First-principles data

At the PBEsol level, Ge3Sn (P-4m2) shows an electronic density of states near the Fermi level (within about 0.2 eV) of 0.060 states/eV per atom, a G$_{H}$ of 36.78 GPa, a VRH-averaged elastic modulus E of 91.29 GPa, an elastic constant C$_{11}$ of 112.4 GPa, an elastic constant C$_{12}$ of 22.50 GPa and an elastic constant C$_{13}$ of 41.13 GPa.
At the optB88-vdW level, CdGePAs (R3m) shows an electronic density of states near the Fermi level (within about 0.2 eV) of 0.210 states/eV per atom.
At the r2SCAN level, CoCuAl2 (P4/mmm) (at 8 GPa) shows an electronic density of states near the Fermi level (within about 0.2 eV) of 0.263 states/eV per atom, a mean carrier speed at the Fermi energy of 7.846 10⁵ m/s, a spin polarisation in the vicinity of the Fermi level of 6.94 % and a maximum local spin moment of 0.711 Bohr magnetons.
At the PBE level, Au3AgSn4 (R3) (+1% biaxial strain in the (0001) plane, other dimensions held) shows an electronic density of states near the Fermi level (within about 0.2 eV) of 0.466 states/eV per atom, an energy relative to the unstrained structure of 2.047 meV per atom and a mean in-plane stress (negative in compression) of 1.379 GPa.
At the PBE level, α-Sn (Fd-3m) shows an electronic density of states near the Fermi level (within about 0.2 eV) of 0.086 states/eV per atom, a G$_{H}$ of 20.27 GPa, a VRH-averaged elastic modulus E of 51.14 GPa, an elastic constant C$_{11}$ of 54.84 GPa, an elastic constant C$_{12}$ of 26.18 GPa and an elastic constant C$_{44}$ of 25.57 GPa. When it is measured, the C11 is 69 GPa (cubic, single crystal), the C12 is 29.3 GPa (gray tin, 300 K) and the C44 is 36.2 GPa (gray tin). When Sn (I41/amd) is measured, the shear modulus is 20 GPa and the Young's modulus is 45 GPa (293 K).
According to WC, TiW (Cmmm) ([010] axis strained uniaxially by -1.5%) has an electronic density of states near the Fermi level (within about 0.2 eV) of 1.373 states/eV per atom and a mean carrier speed at the Fermi energy of 4.110 10⁵ m/s.
According to PBEsol, Hf$_{2}$ZrCN$_{2}$ (Imm2) has an electronic density of states near the Fermi level (within about 0.2 eV) of 0.268 states/eV per atom.
According to WC, ZrVMn (Imma) has an electronic density of states near the Fermi level (within about 0.2 eV) of 0.839 states/eV per atom.
According to rev-vdW-DF2, PdPtTe$_{2}$ (R3m) has an electronic density of states near the Fermi level (within about 0.2 eV) of 0.524 states/eV per atom and a mean carrier speed at the Fermi energy of 7.418 10⁵ m/s.
According to PBE, WCo$_{7}$ (Pmm2) (+0.5% equibiaxial strain in (100)) has an electronic density of states near the Fermi level (within about 0.2 eV) of 1.074 states/eV per atom, a spin polarisation in the vicinity of the Fermi level of -35.48 %, a maximum local spin moment of 1.648 Bohr magnetons, an energy relative to the unstrained structure of 0.713 meV per atom and a mean in-plane stress (negative in compression) of 1.881 GPa.
At the PBEsol level, PbSnTe$_{2}$ (Pmma) (+1% equibiaxial strain in (001)) (remark: doubtful) shows an electronic density of states near the Fermi level (within about 0.2 eV) of 0.116 states/eV per atom.
According to LDA, SnMoSe$_{4}$ (P2/m) has an electronic density of states near the Fermi level (within about 0.2 eV) of 0.555 states/eV per atom.
According to PBEsol, ZrTiPd$_{2}$Si$_{4}$ (Pm) (+2% equibiaxial strain in (100)) has an electronic density of states near the Fermi level (within about 0.2 eV) of 0.304 states/eV per atom, an energy relative to the unstrained structure of 5.658 meV per atom and a mean in-plane stress (negative in compression) of 3.001 GPa.
At the PBEsol level, PdNi$_{6}$Al (P4/mmm) (-0.8% equibiaxial strain in (001)) shows an electronic density of states near the Fermi level (within about 0.2 eV) of 1.290 states/eV per atom, a spin polarisation in the vicinity of the Fermi level of -56.89 %, a maximum local spin moment of 0.474 Bohr magnetons, an energy relative to the unstrained structure of 1.171 meV per atom and a mean in-plane stress (negative in compression) of -1.819 GPa.
According to PBEsol, B2 RhAl (Pm-3m) (remark: doubtful: the average over energy may be far from the value at the Fermi level itself, and can even change the other way) has an electronic density of states near the Fermi level (within about 0.2 eV) of 0.266 states/eV per atom.
At the AM05 level, B1 TiC (at 4 gigapascals) shows an electronic density of states near the Fermi level (within about 0.2 eV) of 0.149 states/eV per atom.